Simulation summary

bare Ru(0001) versus amorphous InGaZnO4 with 6.9 OH per nm², initial uptake of tricarbonyl(trimethylenemethane)ruthenium after the inhibitor (dimethylamino)trimethylsilane (100 Pa; a layer with a one-molecule gap in each cell wherever it stays), precursor at 10 Pa / transition-state theory on rev-vdW-DF2//r2SCAN+rVV10 (no better than guessing on published processes) (remark: this method missed its lab check on sticking probabilities; first steps on ideal surfaces, not a film's selectivity; one patch of a glass that a learned potential made; the limits are for a further step that takes 1 s or no time; the slab has a lower form; this approach missed its lab check on selectivity; uptake on InGaZnO4 is rough; uptake on Ru(0001) may be too high) / lower limit of the common logarithm of the Ru(0001)-to-InGaZnO₄ uptake-rate ratio at 150 °C: 24.3 / lower limit of the common logarithm of the Ru(0001)-to-InGaZnO₄ uptake-rate ratio at 250 °C: 20.6 / lower limit of the common logarithm of the Ru(0001)-to-InGaZnO₄ uptake-rate ratio at 350 °C: 18.0 / upper limit of log10 of the uptake rate on Ru(0001) over that on InGaZnO₄ at 150 °C: 29.9 / upper limit of log10 of the uptake rate on Ru(0001) over that on InGaZnO₄ at 250 °C: 25.1 / upper limit of log10 of the uptake rate on Ru(0001) over that on InGaZnO₄ at 350 °C: 21.7